Relaxed structures from a DFT study of Mo on Mg's site in MgZn3Se4 (P-43m)

They can include metastable forms and reference structures, such as a clean host or a free molecule. Learned potentials proposed many of the starting structures, and made any amorphous part.

A periodic cell (Mg5MoSe24Zn18, charge -3, net moment 3 μB), relaxed in HSE06:
48
Lattice="-5.7376 -5.7376 5.7376 -5.7376 5.7376 5.7376 -5.7376 0 -11.4751" pbc="T T T"
Se -6.993 -1.232 -10.19
Se -7.2 1.5 -7.193
Zn -9.239 -3.62 -6.282
Mg -11.354 -0.042 -5.852
Zn -8.643 2.9 -5.774
Mg -5.839 -0.032 -5.702
Se -7.282 -1.496 -4.282
Se -10.002 1.481 -4.29
Se -9.937 -4.243 -3.979
Zn -14.202 -0.058 -2.976
Zn -11.475 2.991 -2.987
Zn -8.553 0.011 -2.89
Zn -3.014 0.029 -2.889
Zn -11.447 -2.837 -2.797
Zn -5.835 -2.774 -2.842
Se -12.828 1.476 -1.587
Se -15.673 -1.426 -1.533
Se -7.212 -4.205 -1.356
Se -4.319 -1.45 -1.428
Se -10.026 -1.344 -1.412
Se -7.198 1.516 -1.442
Se -10.033 4.252 -1.391
Mg -11.506 0.09 0.044
Zn -8.611 -2.719 0.068
Mg -5.801 -0.008 0.062
Zn -8.613 2.877 0.057
Se -10.098 -4.219 1.395
Se -7.175 -1.476 1.544
Se -12.981 -1.408 1.482
Se -10.047 1.527 1.537
Se -4.302 1.501 1.451
Se -7.221 4.317 1.507
Zn -8.569 0.01 2.828
Zn -2.774 0.026 2.77
Zn -11.492 -2.817 2.857
Zn -5.694 2.902 2.905
Zn -14.337 0.007 3.022
Zn -5.183 -3.804 3.412
Se -4.179 -1.39 4.111
Se -7.506 -4.216 4.203
Se -10.083 -1.365 4.255
Se -7.168 1.486 4.268
Mo -5.508 -5.321 5.487
Zn -8.696 -2.826 5.717
Zn -8.448 3.033 5.72
Mg -11.485 0.064 5.797
Se -9.804 1.445 7.039
Se -7.093 -1.522 7.094

A periodic cell (Mg5MoSe24Zn18), relaxed in HSE06:
48
Lattice="-5.7376 -5.7376 5.7376 -5.7376 5.7376 5.7376 -5.7376 0 -11.4751" pbc="T T T"
Zn -8.593 0.017 -8.616
Se -7.198 1.487 -7.208
Zn -8.6 -2.86 -5.753
Mg -5.735 0.014 -5.742
Zn -8.604 2.886 -5.742
Se -10.029 -4.288 -4.311
Se -7.2 -1.461 -4.281
Se -10.001 1.473 -4.281
Zn -11.468 -2.861 -2.883
Zn -8.598 0.006 -2.876
Zn -2.859 0.003 -2.874
Zn -11.458 2.888 -2.884
Se -7.2 -4.264 -1.481
Se -10.001 -1.462 -1.477
Se -4.27 -1.453 -1.472
Se -12.928 1.487 -1.484
Se -7.195 1.471 -1.47
Se -10.002 4.289 -1.469
Zn -8.598 -2.863 -0.009
Mg -11.47 0.012 -0.018
Mg -5.728 0.011 0.002
Zn -8.597 2.879 -0.008
Se -1.428 -1.421 1.427
Se -9.997 -4.263 1.464
Se -12.925 -1.455 1.457
Se -7.196 -1.462 1.461
Se -10.002 1.472 1.454
Se -4.265 1.485 1.464
Se -7.194 4.288 1.452
Zn -11.468 -2.863 2.864
Zn -5.725 -2.861 2.862
Zn -14.337 0.003 2.855
Zn -8.599 0.006 2.86
Zn -11.466 2.875 2.857
Zn -5.735 2.885 2.865
Se -7.167 -4.288 4.292
Se -9.998 -1.459 4.264
Se -4.258 -1.451 4.257
Se -7.193 1.473 4.263
Mo -5.726 -5.725 5.725
Zn -8.595 -2.86 5.731
Mg -11.463 0.015 5.727
Mg -5.728 0.009 5.728
Zn -8.59 2.886 5.723
Se -7.198 -1.451 7.197
Se -9.996 1.487 7.189
Zn -8.597 0.018 8.594
Se -10.026 -1.424 10.026

A periodic cell (Mg5MoSe24Zn18, net moment 4 μB), relaxed in HSE06:
48
Lattice="-5.7376 -5.7376 5.7376 -5.7376 5.7376 5.7376 -5.7376 0 -11.4751" pbc="T T T"
Se -7.219 1.492 -7.202
Mg -5.759 0.004 -5.757
Zn -8.606 2.93 -5.753
Zn -8.608 -2.906 -5.736
Se -7.217 -1.471 -4.286
Se -10.008 1.514 -4.293
Se -9.934 -4.339 -4.207
Zn -2.927 -0.029 -2.952
Zn -11.454 -2.9 -2.885
Zn -5.737 -2.861 -2.881
Zn -14.257 0.032 -2.946
Zn -8.609 0.023 -2.896
Zn -11.471 2.925 -2.891
Se -10.002 -1.457 -1.495
Se -4.284 -1.452 -1.479
Se -12.907 1.489 -1.489
Se -7.196 1.472 -1.484
Se -10 4.275 -1.453
Se -7.166 -4.247 -1.437
Zn -8.599 -2.842 -0.009
Mg -11.456 0.012 -0.016
Mg -5.743 0.008 -0.001
Zn -8.597 2.859 -0.009
Se -10.03 -4.247 1.421
Se -7.195 4.275 1.437
Se -12.913 -1.451 1.461
Se -7.196 -1.461 1.481
Se -1.515 -1.37 1.515
Se -9.999 1.472 1.467
Se -4.288 1.485 1.467
Zn -11.459 -2.859 2.863
Zn -5.741 -2.902 2.867
Zn -14.268 -0.029 2.933
Zn -8.588 0.022 2.879
Zn -2.936 0.034 2.925
Zn -5.722 2.923 2.869
Se -7.263 -4.342 4.192
Se -9.981 -1.468 4.27
Se -4.297 -1.497 4.296
Se -7.186 1.514 4.273
Mo -5.726 -5.716 5.727
Zn -8.588 -2.906 5.717
Mg -11.437 0.007 5.742
Mg -5.728 0.025 5.728
Zn -8.587 2.931 5.731
Se -7.159 -1.498 7.158
Se -9.972 1.494 7.184
Se -9.938 -1.376 9.936

A periodic cell (Mg5MoSe24Zn18, net moment 2 μB), relaxed in HSE06:
48
Lattice="-5.7376 -5.7376 5.7376 -5.7376 5.7376 5.7376 -5.7376 0 -11.4751" pbc="T T T"
Se -7.184 1.474 -7.201
Zn -8.566 2.896 -5.751
Zn -8.615 -2.889 -5.747
Mg -5.728 0.007 -5.73
Se -10.036 -4.331 -4.311
Se -12.9 -1.466 -4.31
Se -7.217 -1.463 -4.288
Se -10.003 1.514 -4.288
Zn -11.462 -2.889 -2.898
Zn -5.739 -2.862 -2.892
Zn -8.606 0.024 -2.889
Zn -2.874 -0.006 -2.876
Zn -14.263 0.053 -2.948
Zn -11.476 2.925 -2.883
Se -15.636 -1.441 -1.562
Se -7.204 -4.258 -1.485
Se -9.998 -1.467 -1.496
Se -4.29 -1.451 -1.476
Se -12.914 1.494 -1.487
Se -7.194 1.475 -1.475
Se -9.996 4.293 -1.464
Zn -8.599 -2.854 -0.009
Mg -11.451 0.01 -0.03
Mg -5.748 0.002 0.007
Zn -8.594 2.878 -0.009
Se -7.196 4.297 1.448
Se -9.996 -4.256 1.467
Se -7.202 -1.469 1.484
Se -12.904 -1.447 1.455
Se -1.522 -1.381 1.512
Se -9.999 1.475 1.453
Se -4.286 1.478 1.463
Zn -11.454 -2.853 2.874
Zn -5.747 -2.894 2.891
Zn -14.326 -0.009 2.857
Zn -8.59 0.027 2.875
Zn -2.927 0.045 2.927
Zn -5.726 2.906 2.852
Se -7.189 -4.323 4.313
Se -9.986 -1.453 4.276
Se -4.295 -1.472 4.291
Se -7.194 1.515 4.276
Zn -8.598 -2.878 5.742
Mg -11.465 0.02 5.72
Mg -5.727 0.039 5.728
Zn -8.613 2.918 5.744
Mo -5.703 5.621 5.692
Se -10.003 1.491 7.19

A periodic cell (Mg5MoSe24Zn18, net moment 4 μB), relaxed in HSE06 with forces of up to 0.13 eV/Å left:
48
Lattice="-5.7376 -5.7376 5.7376 -5.7376 5.7376 5.7376 -5.7376 0 -11.4751" pbc="T T T"
Se -7.209 1.487 -7.206
Mg -5.75 0.002 -5.753
Zn -8.579 2.924 -5.75
Zn -8.612 -2.903 -5.736
Se -12.886 -1.496 -4.324
Se -7.217 -1.465 -4.288
Se -10.006 1.528 -4.293
Se -9.955 -4.342 -4.234
Zn -14.242 0.043 -2.965
Zn -11.448 -2.901 -2.892
Zn -5.744 -2.863 -2.885
Zn -8.611 0.028 -2.897
Zn -2.915 -0.011 -2.929
Zn -11.467 2.93 -2.877
Se -15.639 -1.405 -1.571
Se -9.999 -1.457 -1.496
Se -4.289 -1.448 -1.488
Se -12.912 1.491 -1.49
Se -7.195 1.473 -1.484
Se -9.988 4.284 -1.456
Se -7.171 -4.253 -1.441
Zn -8.601 -2.847 -0.009
Mg -11.455 0.013 -0.021
Mg -5.746 0.005 0.001
Zn -8.595 2.863 -0.009
Se -10.029 -4.253 1.426
Se -7.205 4.286 1.442
Se -7.202 -1.459 1.482
Se -12.907 -1.446 1.469
Se -1.541 -1.388 1.538
Se -10 1.474 1.465
Se -4.286 1.482 1.466
Zn -11.452 -2.857 2.868
Zn -5.752 -2.901 2.876
Zn -14.282 -0.011 2.912
Zn -8.588 0.029 2.882
Zn -2.948 0.041 2.941
Zn -5.726 2.922 2.853
Se -7.247 -4.339 4.22
Se -9.984 -1.459 4.276
Se -4.305 -1.496 4.302
Se -7.188 1.528 4.276
Zn -8.589 -2.9 5.721
Mg -11.446 0.013 5.743
Mg -5.727 0.037 5.727
Zn -8.608 2.932 5.732
Mo -5.721 5.652 5.718
Se -9.98 1.497 7.192

A periodic cell (Mg5MoSe24Zn18, charge -1, net moment 3 μB), relaxed in HSE06:
48
Lattice="-5.7376 -5.7376 5.7376 -5.7376 5.7376 5.7376 -5.7376 0 -11.4751" pbc="T T T"
Se -7.222 1.55 -7.199
Zn -9.158 -3.443 -6.226
Mg -5.867 -0.021 -5.699
Zn -8.637 2.942 -5.722
Se -7.312 -1.54 -4.333
Se -10.004 1.507 -4.277
Se -9.881 -4.34 -4.041
Zn -3.054 -0.089 -2.981
Zn -14.196 -0.049 -2.992
Zn -11.472 2.985 -2.953
Zn -5.837 -2.791 -2.882
Zn -8.538 -0.014 -2.922
Zn -11.424 -2.845 -2.819
Se -12.865 1.46 -1.573
Se -9.998 -1.402 -1.454
Se -15.742 -1.315 -1.468
Se -7.207 1.484 -1.458
Se -7.19 -4.229 -1.379
Se -4.348 -1.453 -1.43
Se -10.05 4.27 -1.395
Mg -11.468 0.056 0.014
Zn -8.636 2.835 0.018
Zn -8.582 -2.754 0.07
Mg -5.817 -0.004 0.078
Se -1.317 -1.267 1.316
Se -10.078 -4.245 1.397
Se -7.221 4.284 1.448
Se -12.921 -1.435 1.482
Se -10.041 1.501 1.52
Se -4.301 1.546 1.457
Se -7.15 -1.511 1.562
Zn -8.558 -0.004 2.804
Zn -2.785 0.087 2.761
Zn -11.465 -2.869 2.882
Zn -5.751 2.933 2.904
Zn -14.239 -0.089 3.057
Zn -5.203 -3.472 3.451
Se -7.427 -4.327 4.121
Se -4.181 -1.309 4.178
Se -10.023 -1.412 4.26
Se -7.203 1.51 4.275
Mo -5.561 -5.269 5.553
Zn -8.651 -2.854 5.686
Mg -5.676 0.037 5.675
Zn -8.531 3.002 5.727
Mg -11.454 0.041 5.778
Se -7.095 -1.545 7.093
Se -9.87 1.459 7.145

A periodic cell (Mg5MoSe24Zn18, charge +1, net moment 1 μB), relaxed in HSE06:
48
Lattice="-5.7376 -5.7376 5.7376 -5.7376 5.7376 5.7376 -5.7376 0 -11.4751" pbc="T T T"
Se -7.201 1.479 -7.197
Zn -8.576 -2.85 -5.785
Mg -5.732 0.006 -5.722
Zn -8.591 2.861 -5.703
Se -10.045 -4.299 -4.333
Se -7.209 -1.478 -4.285
Se -10.003 1.451 -4.282
Zn -11.493 -2.857 -2.861
Zn -2.881 -0.051 -2.891
Zn -8.595 -0.009 -2.872
Zn -11.423 2.869 -2.875
Zn -5.729 2.856 -2.864
Se -7.213 -4.276 -1.5
Se -9.997 -1.487 -1.485
Se -4.286 -1.465 -1.471
Se -12.919 1.481 -1.493
Se -7.199 1.46 -1.472
Se -10.01 4.285 -1.463
Zn -8.6 -2.886 -0.01
Mg -11.452 0.001 -0.027
Mg -5.748 -0.001 0.005
Zn -8.6 2.861 -0.011
Se -12.912 -1.464 1.449
Se -7.191 4.283 1.442
Se -9.985 -4.277 1.48
Se -7.201 -1.487 1.465
Se -10 1.461 1.45
Se -4.279 1.482 1.47
Zn -5.702 -2.855 2.839
Zn -11.471 2.855 2.844
Zn -14.315 -0.05 2.869
Zn -8.606 -0.009 2.85
Zn -2.874 0.051 2.875
Zn -5.776 2.865 2.853
Se -4.251 -1.456 4.244
Se -7.149 -4.302 4.314
Se -9.992 -1.476 4.263
Se -7.196 1.45 4.262
Mg -11.467 0.007 5.704
Mg -5.732 -0.008 5.728
Zn -8.609 2.861 5.682
Zn -8.621 -2.854 5.756
Se -7.157 4.311 7.147
Se -7.211 -1.459 7.209
Se -9.996 1.478 7.177
Zn -8.583 0.049 8.576
Se -10.042 -1.429 10.043
Mo -11.465 0.003 11.466

A periodic cell (Mg5MoSe24Zn18, charge +1, net moment 3 μB), relaxed in HSE06 with forces of up to 0.17 eV/Å left:
48
Lattice="-5.7376 -5.7376 5.7376 -5.7376 5.7376 5.7376 -5.7376 0 -11.4751" pbc="T T T"
Se -7.194 1.466 -7.191
Zn -8.587 -2.87 -5.782
Mg -5.73 -0.008 -5.72
Zn -8.564 2.864 -5.711
Se -10.066 -4.336 -4.344
Se -7.224 -1.487 -4.282
Se -10.008 1.49 -4.287
Zn -11.499 -2.873 -2.871
Zn -8.606 0 -2.879
Zn -2.883 -0.04 -2.884
Zn -11.439 2.902 -2.882
Zn -5.726 2.859 -2.863
Se -7.217 -4.273 -1.501
Se -10 -1.495 -1.497
Se -4.289 -1.465 -1.479
Se -15.635 -1.434 -1.546
Se -12.91 1.494 -1.502
Se -7.201 1.459 -1.476
Se -9.999 4.283 -1.468
Zn -8.601 -2.883 -0.009
Mg -11.452 0 -0.031
Mg -5.752 -0.011 0.008
Zn -8.596 2.862 -0.011
Se -9.987 -4.275 1.48
Se -12.911 -1.461 1.455
Se -7.201 -1.5 1.485
Se -1.519 -1.369 1.49
Se -9.994 1.462 1.453
Se -4.296 1.48 1.472
Se -7.196 4.289 1.451
Zn -11.472 2.854 2.842
Zn -5.762 2.884 2.848
Zn -5.71 -2.881 2.864
Zn -14.319 -0.042 2.864
Zn -8.596 0.002 2.861
Zn -2.935 0.067 2.929
Se -7.169 -4.327 4.35
Se -9.987 -1.474 4.266
Se -4.282 -1.475 4.277
Se -7.193 1.491 4.27
Mg -11.468 0.009 5.706
Mg -5.728 0.012 5.724
Zn -8.618 2.884 5.697
Mo -5.713 5.629 5.698
Zn -8.63 -2.856 5.77
Se -7.174 -1.471 7.171
Se -9.993 1.482 7.18
Zn -8.518 0.065 8.519

A periodic cell (Mg5MoSe24Zn18, charge +4), relaxed in DD-RSH-CAM:
48
Lattice="-5.7376 -5.7376 5.7376 -5.7376 5.7376 5.7376 -5.7376 0 -11.4751" pbc="T T T"
Se -7.07 -1.315 -10.136
Se -7.208 1.472 -7.155
Zn -8.457 -2.753 -5.868
Mg -5.751 0.008 -5.662
Zn -8.496 2.773 -5.541
Se -10.134 -4.368 -4.397
Se -7.216 -1.487 -4.256
Se -10.028 1.416 -4.289
Zn -3.016 -0.157 -2.998
Zn -14.22 0.175 -2.988
Zn -8.591 -0.016 -2.851
Zn -11.274 2.783 -2.759
Zn -5.744 2.837 -2.841
Zn -11.597 -2.748 -2.727
Se -7.202 -4.266 -1.498
Se -9.974 -1.504 -1.476
Se -12.88 1.468 -1.47
Se -7.226 1.467 -1.47
Se -4.337 -1.437 -1.445
Se -10.03 4.327 -1.417
Zn -8.606 -2.93 -0.004
Mg -11.382 -0.005 -0.012
Mg -5.831 -0.007 0.003
Zn -8.603 2.855 -0.002
Se -12.874 -1.435 1.438
Se -7.179 4.328 1.414
Se -10.008 -4.265 1.491
Se -7.236 -1.506 1.47
Se -9.982 1.466 1.461
Se -4.333 1.465 1.461
Zn -5.613 -2.748 2.719
Zn -8.618 -0.018 2.844
Zn -11.465 2.834 2.832
Zn -5.933 2.781 2.751
Zn -14.194 -0.16 2.993
Zn -2.983 0.175 2.975
Se -9.997 -1.483 4.251
Se -4.254 -1.463 4.252
Se -7.179 1.415 4.281
Se -7.078 -4.37 4.393
Zn -8.709 2.776 5.533
Mo -5.741 -5.703 5.739
Mg -11.459 0.011 5.66
Mg -5.733 -0.033 5.732
Zn -8.756 -2.75 5.863
Se -7.214 -1.458 7.212
Se -9.998 1.475 7.152
Se -10.148 -1.305 10.135

A periodic cell (Mg5MoSe24Zn18, charge +3, net moment 1 μB), relaxed in DD-RSH-CAM:
48
Lattice="-5.7376 -5.7376 5.7376 -5.7376 5.7376 5.7376 -5.7376 0 -11.4751" pbc="T T T"
Se -7.213 1.479 -7.16
Zn -8.504 -2.805 -5.835
Mg -5.751 0.013 -5.679
Zn -8.547 2.828 -5.601
Se -10.126 -4.319 -4.387
Se -12.827 4.348 -4.38
Se -7.218 -1.484 -4.272
Se -10.019 1.43 -4.285
Zn -2.983 -0.133 -2.97
Zn -8.592 -0.015 -2.855
Zn -11.557 -2.806 -2.783
Zn -11.336 2.837 -2.82
Zn -5.739 2.846 -2.843
Se -7.209 -4.266 -1.497
Se -9.992 -1.499 -1.48
Se -12.886 1.474 -1.485
Se -7.215 1.462 -1.466
Se -4.329 -1.443 -1.448
Se -10.029 4.315 -1.424
Zn -8.604 -2.905 -0.004
Mg -11.407 0 -0.02
Mg -5.803 0 0.015
Zn -8.604 2.854 -0.004
Se -12.882 -1.442 1.443
Se -7.183 4.316 1.418
Se -10.002 -4.266 1.49
Se -7.216 -1.501 1.475
Se -9.993 1.461 1.458
Se -4.325 1.477 1.477
Zn -5.649 -2.808 2.774
Zn -8.616 -0.015 2.847
Zn -11.47 2.845 2.834
Zn -5.874 2.84 2.812
Zn -2.953 0.139 2.949
Zn -14.231 -0.133 2.963
Se -9.993 -1.481 4.265
Se -4.254 -1.465 4.253
Se -7.188 1.43 4.277
Se -7.083 -4.319 4.381
Se -4.394 4.355 4.383
Zn -8.662 2.824 5.593
Mo -5.742 -5.718 5.741
Mg -11.461 0.013 5.673
Mg -5.733 -0.019 5.732
Zn -8.704 -2.803 5.828
Se -7.213 -1.461 7.212
Se -9.995 1.474 7.156
Zn -8.515 0.135 8.517

A periodic cell (Mg5MoSe24Zn18, charge +2, net moment 2 μB), relaxed in DD-RSH-CAM:
48
Lattice="-5.7376 -5.7376 5.7376 -5.7376 5.7376 5.7376 -5.7376 0 -11.4751" pbc="T T T"
Zn -8.64 0.087 -8.569
Se -7.209 1.48 -7.171
Zn -8.551 -2.827 -5.809
Mg -5.748 0.006 -5.696
Zn -8.573 2.852 -5.648
Se -10.071 -4.325 -4.34
Se -7.217 -1.484 -4.276
Se -10.017 1.44 -4.285
Zn -2.919 -0.076 -2.917
Zn -8.596 -0.01 -2.861
Zn -5.736 2.848 -2.854
Zn -11.532 -2.827 -2.82
Zn -11.378 2.851 -2.844
Se -7.209 -4.28 -1.489
Se -10 -1.49 -1.477
Se -4.313 -1.447 -1.456
Se -12.906 1.478 -1.486
Se -7.205 1.455 -1.462
Se -10.025 4.303 -1.435
Zn -8.604 -2.899 -0.004
Mg -11.437 0.001 -0.021
Mg -5.774 0.001 0.016
Zn -8.604 2.855 -0.004
Se -12.897 -1.447 1.45
Se -1.403 -1.391 1.399
Se -7.186 4.301 1.43
Se -10 -4.279 1.482
Se -7.208 -1.492 1.471
Se -10.003 1.454 1.454
Se -4.304 1.478 1.479
Zn -5.676 -2.828 2.813
Zn -11.472 2.846 2.845
Zn -5.829 2.853 2.838
Zn -14.292 -0.077 2.909
Zn -8.612 -0.01 2.854
Se -7.139 -4.325 4.334
Se -9.994 -1.482 4.27
Se -4.261 -1.451 4.257
Se -7.191 1.44 4.278
Zn -8.638 2.85 5.639
Mo -5.741 -5.718 5.738
Mg -11.463 0.006 5.692
Mg -5.736 -0.011 5.734
Zn -8.658 -2.827 5.801
Se -7.211 -1.45 7.212
Se -10 1.48 7.165
Zn -8.568 0.087 8.562
Se -10.075 -1.384 10.076

A periodic cell (Mg5MoSe24Zn18, charge +1, net moment 3 μB), relaxed in DD-RSH-CAM:
48
Lattice="-5.7376 -5.7376 5.7376 -5.7376 5.7376 5.7376 -5.7376 0 -11.4751" pbc="T T T"
Se -7.192 1.472 -7.177
Zn -8.597 -2.882 -5.78
Mg -5.74 -0.001 -5.71
Zn -8.559 2.89 -5.71
Se -10.073 -4.362 -4.361
Se -12.894 -1.472 -4.315
Se -7.227 -1.481 -4.293
Se -10.016 1.503 -4.292
Zn -11.491 -2.888 -2.879
Zn -8.609 0.009 -2.885
Zn -2.892 -0.034 -2.876
Zn -11.442 2.906 -2.861
Zn -5.726 2.861 -2.851
Se -15.636 -1.392 -1.557
Se -7.21 -4.276 -1.484
Se -10.006 -1.489 -1.499
Se -4.318 -1.443 -1.462
Se -12.897 1.481 -1.485
Se -7.203 1.455 -1.463
Se -10.011 4.301 -1.447
Zn -8.606 -2.877 -0.003
Mg -11.436 -0.001 -0.031
Mg -5.776 -0.005 0.025
Zn -8.604 2.862 -0.004
Se -7.199 4.303 1.442
Se -10.002 -4.277 1.478
Se -7.206 -1.492 1.495
Se -12.892 -1.442 1.456
Se -1.564 -1.377 1.543
Se -10.005 1.456 1.457
Se -4.314 1.477 1.476
Zn -11.483 2.859 2.845
Zn -5.72 -2.889 2.875
Zn -14.319 -0.035 2.87
Zn -8.601 0.009 2.88
Zn -5.769 2.901 2.85
Zn -2.971 0.083 2.97
Se -9.986 -1.476 4.289
Se -4.313 -1.472 4.306
Se -7.194 1.503 4.287
Se -7.145 -4.36 4.359
Mg -11.471 0.004 5.707
Mg -5.735 0.038 5.734
Zn -8.645 2.896 5.707
Mo -5.732 5.567 5.727
Zn -8.617 -2.878 5.775
Se -10.013 1.476 7.173
Zn -8.497 0.081 8.495

A periodic cell (Mg5MoSe24Zn18, charge -1, net moment 5 μB), relaxed in DD-RSH-CAM:
48
Lattice="-5.7376 -5.7376 5.7376 -5.7376 5.7376 5.7376 -5.7376 0 -11.4751" pbc="T T T"
Se -10.012 -1.449 -7.194
Se -7.175 1.44 -7.222
Mg -5.715 0.006 -5.773
Zn -8.594 2.859 -5.771
Zn -8.61 -2.864 -5.73
Se -7.168 -1.425 -4.291
Se -10.007 1.471 -4.286
Se -12.939 4.253 -4.268
Se -9.948 -4.206 -4.209
Zn -11.462 -2.858 -2.877
Zn -5.737 -2.851 -2.868
Zn -14.345 -0.016 -2.859
Zn -8.601 0.012 -2.882
Zn -2.864 0.024 -2.88
Zn -11.497 2.873 -2.886
Se -4.257 -1.461 -1.473
Se -12.937 1.458 -1.452
Se -7.185 1.475 -1.473
Se -10.001 4.27 -1.477
Se -7.175 -4.261 -1.437
Se -10.019 -1.412 -1.444
Zn -8.602 -2.835 -0.009
Mg -11.491 0.02 0.016
Mg -5.712 0.011 -0.035
Zn -8.599 2.878 -0.008
Se -10.023 -4.261 1.426
Se -7.185 -1.417 1.43
Se -4.259 1.445 1.425
Se -12.943 -1.456 1.457
Se -10.013 1.474 1.46
Se -7.197 4.271 1.464
Zn -2.846 -0.027 2.838
Zn -5.739 -2.859 2.867
Zn -11.464 -2.849 2.851
Zn -14.337 0.025 2.869
Zn -8.599 0.01 2.87
Zn -5.706 2.854 2.854
Se -7.262 -4.2 4.2
Se -4.22 4.208 4.218
Se -10.038 -1.423 4.277
Se -7.193 1.473 4.272
Mo -5.691 -5.677 5.686
Zn -8.594 -2.853 5.721
Mg -5.726 0.012 5.725
Mg -11.48 0.013 5.766
Zn -8.587 2.879 5.762
Se -7.174 -1.445 7.175
Se -10.015 1.457 7.207

A periodic cell (Mg5MoSe24Zn18, charge -2, net moment 4 μB), relaxed in DD-RSH-CAM:
48
Lattice="-5.7376 -5.7376 5.7376 -5.7376 5.7376 5.7376 -5.7376 0 -11.4751" pbc="T T T"
Se -7.172 1.514 -7.208
Zn -9.196 -3.452 -6.206
Mg -11.399 0.038 -5.812
Zn -8.623 2.897 -5.771
Mg -5.85 -0.04 -5.713
Se -12.822 -1.511 -4.389
Se -7.305 -1.534 -4.344
Se -10 1.501 -4.278
Se -9.902 -4.275 -3.989
Zn -14.227 -0.07 -2.961
Zn -3.019 -0.049 -2.956
Zn -5.841 -2.797 -2.878
Zn -8.553 -0.016 -2.92
Zn -11.48 2.969 -2.946
Zn -11.42 -2.811 -2.813
Se -12.867 1.46 -1.557
Se -7.196 1.474 -1.46
Se -7.187 -4.231 -1.361
Se -4.343 -1.457 -1.444
Se -10.005 -1.357 -1.404
Se -10.036 4.26 -1.396
Mg -11.494 0.079 0.034
Zn -8.619 2.842 0.023
Zn -8.587 -2.753 0.077
Mg -5.805 -0.022 0.057
Se -1.314 -1.296 1.314
Se -10.097 -4.254 1.384
Se -4.293 1.51 1.398
Se -12.942 -1.435 1.47
Se -10.036 1.499 1.521
Se -7.207 4.28 1.462
Se -7.132 -1.506 1.56
Zn -2.766 0.092 2.738
Zn -8.556 -0.01 2.823
Zn -11.47 -2.851 2.87
Zn -5.702 2.885 2.885
Zn -14.272 -0.046 3.023
Zn -5.238 -3.466 3.47
Se -7.474 -4.268 4.135
Se -4.173 -1.271 4.169
Se -10.067 -1.374 4.265
Se -7.195 1.501 4.271
Mo -5.576 -5.296 5.574
Zn -8.645 -2.823 5.677
Zn -8.533 2.985 5.732
Mg -11.466 0.058 5.804
Se -9.88 1.458 7.146
Se -9.959 -1.438 9.954

A periodic cell (Mg5MoSe24Zn18, charge -4, net moment 2 μB), relaxed in DD-RSH-CAM:
48
Lattice="-5.7376 -5.7376 5.7376 -5.7376 5.7376 5.7376 -5.7376 0 -11.4751" pbc="T T T"
Se -6.962 -1.202 -10.243
Se -7.191 1.513 -7.202
Zn -9.245 -3.746 -6.267
Mg -11.303 -0.057 -5.894
Zn -8.651 2.919 -5.808
Mg -5.863 -0.038 -5.731
Se -7.294 -1.507 -4.301
Se -9.997 1.486 -4.311
Se -9.998 -4.268 -3.973
Zn -14.204 -0.062 -2.982
Zn -11.49 3.006 -3.024
Zn -8.565 0.016 -2.904
Zn -3.038 0.029 -2.869
Zn -11.437 -2.803 -2.798
Zn -5.86 -2.79 -2.834
Se -12.784 1.471 -1.606
Se -15.67 -1.389 -1.534
Se -4.347 -1.473 -1.419
Se -10.008 -1.325 -1.376
Se -7.195 1.499 -1.432
Se -10.041 4.238 -1.38
Se -7.217 -4.223 -1.327
Mg -11.515 0.101 0.045
Zn -8.61 -2.732 0.094
Mg -5.783 -0.008 0.075
Zn -8.613 2.875 0.072
Se -10.133 -4.234 1.383
Se -4.304 1.517 1.429
Se -12.988 -1.39 1.482
Se -10.052 1.51 1.549
Se -7.226 4.325 1.517
Se -7.155 -1.476 1.559
Zn -2.755 0.036 2.729
Zn -11.506 -2.812 2.855
Zn -8.558 0.01 2.856
Zn -5.662 2.918 2.926
Zn -14.37 0.021 3.026
Zn -5.222 -3.781 3.465
Se -4.114 -1.383 4.099
Se -7.525 -4.246 4.23
Se -10.114 -1.342 4.258
Se -7.147 1.483 4.276
Mo -5.494 -5.37 5.466
Zn -8.682 -2.801 5.7
Zn -8.437 3.025 5.742
Mg -11.48 0.077 5.834
Se -9.815 1.466 7.047
Se -7.059 -1.496 7.058

A periodic cell (Mg5MoSe24Zn18, charge -3, net moment 3 μB), relaxed in DD-RSH-CAM with forces of up to 0.12 eV/Å left:
48
Lattice="-5.7376 -5.7376 5.7376 -5.7376 5.7376 5.7376 -5.7376 0 -11.4751" pbc="T T T"
Se -6.994 -1.237 -10.187
Se -7.191 1.495 -7.187
Zn -9.232 -3.598 -6.269
Mg -11.355 -0.04 -5.852
Zn -8.642 2.894 -5.771
Mg -5.844 -0.038 -5.703
Se -12.826 -1.509 -4.384
Se -7.293 -1.507 -4.307
Se -10.009 1.47 -4.291
Se -9.928 -4.241 -3.972
Zn -14.207 -0.044 -2.971
Zn -11.471 2.992 -2.983
Zn -8.553 0.005 -2.896
Zn -3.018 0.03 -2.898
Zn -11.445 -2.829 -2.796
Zn -5.842 -2.775 -2.85
Se -12.815 1.478 -1.573
Se -15.668 -1.436 -1.54
Se -4.331 -1.445 -1.428
Se -10.027 -1.339 -1.402
Se -7.193 1.506 -1.438
Se -10.037 4.255 -1.38
Se -7.206 -4.208 -1.348
Mg -11.503 0.091 0.047
Zn -8.605 -2.72 0.075
Mg -5.803 -0.013 0.066
Zn -8.612 2.872 0.059
Se -10.106 -4.227 1.383
Se -4.31 1.496 1.441
Se -12.973 -1.406 1.475
Se -10.05 1.519 1.539
Se -7.214 4.32 1.5
Se -7.148 -1.491 1.555
Zn -8.561 0.003 2.829
Zn -2.773 0.034 2.767
Zn -11.49 -2.821 2.857
Zn -5.697 2.897 2.903
Zn -14.329 0.004 3.027
Zn -5.195 -3.783 3.404
Se -4.187 -1.377 4.112
Se -7.513 -4.209 4.195
Se -10.092 -1.358 4.258
Se -7.166 1.477 4.274
Mo -5.515 -5.329 5.491
Zn -8.698 -2.816 5.716
Zn -8.451 3.035 5.715
Mg -11.486 0.063 5.796
Se -9.813 1.446 7.024
